DFT results

| formula | system | method | remark | result |
|---|---|---|---|---|
| GaSb (F-43m) with Tl on 3.12% of the Ga sites (5.5×10²⁰ cm⁻³) | periodic array of neutral dopants, at the undoped r2SCAN+rVV10 lattice, no spin-orbit coupling | LAK on r2SCAN geometries | not checked against measurements | cell volume times rms matrix element of the dopant potential between conduction states separated by 0.89 Å⁻¹ and lying 0.14 eV from the band edge 13 eV Å³ |
| cubic ZnS (F-43m) with Br at 3.12% of the S positions and a dopant density of 8.0 × 10²⁰ /cm³ | without spin-orbit coupling, periodic arrangement of neutral dopant atoms, undoped bulk r2SCAN cell dimensions | TASK on r2SCAN geometries | not checked against measurements | cell volume times rms matrix element of the dopant potential between conduction states separated by 0.58 Å⁻¹ and lying 1.17 eV from the band edge 44 eV Å³ |
| heavily doped CdTe (F-43m) with 1.56% substitution of Te by I ([I] = 2.3×10²⁰ cm⁻³) | ordered neutral dopants, r2SCAN+rVV10 lattice parameters of the pristine host, spin-orbit coupling neglected | TASK on r2SCAN geometries | not checked against measurements | cell volume times rms matrix element of the dopant potential between conduction states separated by 0.42 Å⁻¹ and lying 0.82 eV from the band edge 71 eV Å³ |
| Ga-site-doped InGaZnO₄ (R3m, Nb/(Nb + Ga) = 4 at.%, N_Nb = 4.9×10²⁰ cm⁻³) | periodically doped crystal, Ga and Zn segregated by layer, neutral dopants in a C_s configuration, cell held at the pristine r2SCAN size and shape, no spin-orbit interaction | LAK on r2SCAN geometries | not checked against measurements | cell volume times rms matrix element of the dopant potential between conduction states separated by 0.50 Å⁻¹ and lying 0.80 eV from the band edge 4 eV Å³ |
| Zn2SnO4 (P4122) with Al on 6.25% of the Zn sites (1.5×10²¹ cm⁻³) | periodic array of neutral dopants, site beside 6 O, at the undoped r2SCAN lattice, site symmetry 2, no spin-orbit coupling | LAK on r2SCAN geometries | not checked against measurements | cell volume times rms matrix element of the dopant potential between conduction states separated by 0.81 Å⁻¹ and lying 1.69 eV from the band edge 10 eV Å³ |
| wz-CdSe (P6_3mc) with 2.78% Cl substitution on the Se sublattice, 4.9×10²⁰ cm⁻³ | ordered neutral dopants, r2SCAN+rVV10 lattice parameters of the pristine host, spin-orbit coupling neglected | r²SCAN | not checked against measurements | cell volume times rms matrix element of the dopant potential between conduction states separated by 0.45 Å⁻¹ and lying 0.98 eV from the band edge 50 eV Å³ |
| 2H-WSe2 (P63/mmc) with Br on 2.08% of the Se sites (6.7×10²⁰ cm⁻³) | bulk layered crystal, periodic array of neutral dopants, at the undoped r2SCAN+rVV10 lattice, no spin-orbit coupling | r2SCAN on r2SCAN+rVV10 geometries | not checked against measurements | cell volume times rms matrix element of the dopant potential between conduction states separated by 0.64 Å⁻¹ and lying 0.01 eV from the band edge 45 eV Å³ |
| Zn-site-doped ZnO (P63mc, [As]/([As]+[Zn]) = 6.25%, N_As = 2.6×10²¹ cm⁻³) | neutral dopant array, unrelaxed cell (undoped r2SCAN lattice), site symmetry m, SOC off | TASK on r2SCAN geometries | not checked against measurements | cell volume times rms matrix element of the dopant potential between conduction states separated by 0.60 Å⁻¹ and lying 1.05 eV from the band edge 160 eV Å³ |
| V-doped β-Ga₂O₃ (C2/m, 1.67% of Ga sites substituted, 6.3×10²⁰ cm⁻³) | neutral dopants periodically arranged on sites with 6-fold oxygen coordination, undoped lattice constants from r2SCAN, SOC omitted | LAK on r2SCAN geometries | not checked against measurements | cell volume times rms matrix element of the dopant potential between conduction states separated by 0.56 Å⁻¹ and lying 0.92 eV from the band edge 38 eV Å³ |
| wz-CdSe (P6_3mc) with 1.39% Al substitution on the Cd sublattice, 2.4×10²⁰ cm⁻³ | ordered neutral dopants, r2SCAN+rVV10 lattice parameters of the pristine host, spin-orbit coupling neglected | r²SCAN | not checked against measurements | cell volume times rms matrix element of the dopant potential between conduction states separated by 0.30 Å⁻¹ and lying 0.56 eV from the band edge 100 eV Å³ |
| Ga-site-doped GaN (P63mc, [Mn]/([Mn]+[Ga]) = 2.78%, N_Mn = 1.2×10²¹ cm⁻³) | neutral impurities periodically arranged on sites of 3m symmetry, undoped crystal's r2SCAN cell dimensions, no spin-orbit interaction | LAK on r2SCAN geometries | not checked against measurements | cell volume times rms matrix element of the dopant potential between conduction states separated by 0.61 Å⁻¹ and lying 1.21 eV from the band edge 35 eV Å³ |
| zinc-blende SiC (3C, F-43m) with 6.25% O substitution on the Si sublattice (3.0×10²¹ dopants/cm³) | neutral dopant superlattice, r2SCAN cell parameters of the undoped host, mm2 (C_2v) symmetry at the dopant, SOC excluded | r²SCAN | not checked against measurements | cell volume times rms matrix element of the dopant potential between conduction states separated by 1.44 Å⁻¹ and lying 0.00 eV from the band edge 30 eV Å³ |